PBEsol+DMFT at 600 K with a fixed double counting, paramagnetic predicts that CuCr2O4 (I41/amd) (double counting: fixed, bands: pbesol, kelvin: 600) has a largest long-lived local moment along one axis in paramagnetic DMFT of 2.89 μB and a largest instantaneous local magnetic moment along one axis from DMFT of 3.05 μB.